First-principles data

compound, system, functional, remark, result
amorphous HfO2 with 6.7×10¹⁴ OH/cm², "reaction O-H* + HfCl4 → O-HfCl3* + HCl at a full inhibitor layer of benzoic acid (bound by PhCOOH + OH* → C7H5O2* + H2O; 5.0 per nm²), less one molecule per cell,, 1.19 nm² cell, gas at 10 Pa", transition-state theory on r2SCAN+rVV10, "not checked against measurements; a higher saddle may lie on the way; a surface atom is drawn up, over an unknown barrier; an unconfirmed saddle; one patch of a glass that a learned potential made; the inhibitors move aside, over an unknown barrier; with estimated vibrations", "Arrhenius activation energy of the reaction from the adsorbed state at 250 °C 0.64 eV; log10 of the attempt frequency for reaction from the adsorbed state in s⁻¹ at 250 °C 12.1; common logarithm of the forward reaction rate coefficient (per second, from the adsorbed state) at 250 °C 5.9; log10 of the reaction probability per surface collision at 250 °C -6.5"
methylated amorphous SiO2 with 2.8 Si-CH3/nm² and 1.4 OH/nm² (model of SiOCH), "reaction CCTBA → Co2(CO)5(C6H10)* + CO (CCTBA = dicobalt hexacarbonyl tert-butylacetylene) at a full inhibitor layer of (dimethylamino)trimethylsilane (bound by SiMe3(NMe2) + H* → SiC3H9* + C2H7N; 0.7 per nm²), 1.45 nm² cell, gas at 10 Pa", transition-state theory on r2SCAN+rVV10, not checked against measurements; one patch of a glass that a learned potential made; the slab may have a lower form; with estimated vibrations, "Arrhenius activation energy of the reaction from the adsorbed state at 250 °C 2.41 eV; log10 of the attempt frequency for reaction from the adsorbed state in s⁻¹ at 250 °C 11.4; common logarithm of the forward reaction rate coefficient (per second, from the adsorbed state) at 250 °C -11.8; base-10 logarithm of the reverse rate coefficient in s⁻¹ at 250 °C 7.3; log10 of the reaction probability per surface collision at 250 °C -23.9"